Computed values

wurtzite GaN in P6₃mc, vacancy–Al defect pair (V_Ga–Al_Ga), charge -1, spin 1, about C1 symmetry, nucleus: Ga with 4 N at 1.92 to 1.96 Å, 1.92 Å from the atom with the most spin, the highest in isotropic coupling's size of 3 such
functional: DFT-HSE06
remark: the isotropic part lacks core polarization
isotropic ⁶⁹Ga hyperfine coupling a: -51.4 MHz
axial ⁶⁹Ga hyperfine coupling b (A∥ = a + 2b): 0.51 MHz